{"formula": "Sr3Rh8B6", "sg": "Fmmm", "case": "neutral Rh vacancy (site 3 of 3), 34-atom cell", "xc": "DFT-r2SCAN", "average outward displacement of the defect's nearest neighbors [Å]": -0.016, "maximum atomic displacement in the host lattice [Å]": 0.051}
{"formula": "Al3Co2Mn", "sg": "P4/mmm", "case": "(110) face, slab thickness = 4.0 Å", "xc": "DFT-r2SCAN", "D(E) averaged from about 0.2 eV below to about 0.2 eV above E_F [states/eV per atom]": 0.441, "electron spin polarization in an energy window around E_F [%]": -8.25, "largest on-site spin moment [μ_B]": 4.114}
{"formula": "Zn3Cu2", "sg": "Fdd2", "xc": "DFT-HSE06", "calculated band-gap energy [eV]": 0.0}
{"formula": "Nb2WMo4", "sg": "R3m", "case": "Ta substituting for Nb (site 1 of 2), 1 in 8", "xc": "DFT-PBEsol", "substitutional energy [eV]": -0.1}
{"formula": "HfTiC2", "sg": "R3m", "case": "Mn substituting for Ti (site 1 of 4), 8.33% Mn", "xc": "r2SCAN+rVV10", "D(E) averaged from about 0.4 eV below to about 0.4 eV above E_F [states/eV per atom]": 0.141, "electron spin polarization in an energy window around E_F [%]": 3.15, "net spin magnetic moment per cell [μ_B]": 2.791, "largest on-site spin moment [μ_B]": 2.763}
{"formula": "B2PAs", "sg": "I-42d", "case": "(110) face, slab thickness = 11.5 Å", "xc": "DFT-HSE06", "calculated lowest direct band-gap energy E_dir [eV]": 1.731}
{"formula": "InBi2S4Cl", "sg": "C2/m", "xc": "DFT-HSE06", "remark": "doubtful: it relaxed to a cell whose proportions differ from the given one's by over 8%", "atomic volume [A^3/atom]": 25}
{"formula": "GaFeV2", "sg": "Ama2", "xc": "PET-OMat-S (machine-learned potential)", "atomic volume [A^3/atom]": 13}
{"formula": "Ni4FeHf", "sg": "R3m", "xc": "rVV10", "magnetization M [μ_B/atom]": 0.6}
{"formula": "CdMgSe2", "sg": "P-4m2", "case": "Bi incorporated on the Se sublattice, site fraction 1/16", "xc": "DFT-HSE06", "calculated E_gap (HOMO-LUMO) [eV]": 0.870, "net spin magnetic moment per cell [μ_B]": 1, "largest on-site spin moment [μ_B]": 0.291}
{"formula": "Ag2NaCl3", "sg": "I4/mmm", "case": "(100) face, slab thickness = 9.7 Å", "xc": "HISS", "electron affinity χ [eV]": 3.1}
{"formula": "HfMgN2", "sg": "R-3m", "case": "Si incorporated on the N sublattice, site fraction 1/14", "xc": "mBJ", "net spin magnetic moment per cell [μ_B]": 1, "largest on-site spin moment [μ_B]": 0.244}
{"formula": "Bi2NbCaO8", "sg": "Cmmm", "xc": "r2SCAN+D3(BJ)-ATM", "E_f [eV/atom]": -2.0}
{"formula": "Rh9Sc2La", "sg": "C2/m", "case": "Co incorporated on the Rh sublattice (12-fold site), site fraction 1/27", "xc": "WC", "D(E) averaged from about 0.4 eV below to about 0.4 eV above E_F [states/eV per atom]": 1.024, "electron spin polarization in an energy window around E_F [%]": -5.93, "net spin magnetic moment per cell [μ_B]": 1.73, "largest on-site spin moment [μ_B]": 1.319}
{"formula": "NiPd2Pt2Fe4", "sg": "C2/m", "xc": "EAM (force field)", "remark": "doubtful: it relaxed to a cell whose proportions differ from the given one's by over 8%; without LO-TO splitting", "maximum zone-center phonon frequency (no LO-TO splitting) [1/cm]": 246}
{"formula": "hafnium monoboride", "sg": "Cmcm", "case": "(001) face, slab thickness = 11.2 Å", "xc": "DFT-r2SCAN", "E_vac − E_F [eV]": 3.2}